DFT results

| compound | space group | functional | mean Bader atomic volume of vanadium [Å^3] | mean Bader atomic volume of molybdenum [Å^3] | mean Bader atomic volume of germanium [Å^3] |
|---|---|---|---|---|---|
| V12MoGe3 | Pmmm | r²SCAN | 11.7 | 19.7 | 18.4 |